PBEsol run on Al₂PAs in R3m, -3.6% biaxial strain in (112̄0), no Poisson relaxation finished: static ε_r = 10.6
PBE run on cubic zinc sulphide, uniaxial [110] strain of -1.6% finished: static ε_r = 9.3 [observed: unstrained ZnS (β, F-43m): static permittivity 8.6 (300 K)]